{"formula": "Sr₂RuSnO₆", "sg": "No. 87", "case": "-1.2% [100] uniaxial strain", "xc": "vdW-DF-C09", "remark": "not the ground state", "calculated VBM–CBM gap [eV]": 0.0}